Simulation summary

Calculations on the (11-20) face of CuCoHf2Ge2 (P3m1) (d_slab = 8.1 Å) with DFT (PBEsol) yield a work function of 4.31 eV.
With r2SCAN+rVV10, we obtain for the (100) surface of CaCoNiSi2 (I-4m2) (3.9 Å film) a work function of 4.00 eV.